Simulation summary

compound	space group	system	method	lowest optical phonon at the zone centre (negative if imaginary) [cm⁻¹]
fluorite CeO₂	-	-	SCAN	261.2
1T-SnSe₂	P-3m1, No. 164	under biaxial strain of -1% in the (0001) plane	PBE+D3(BJ)	122.3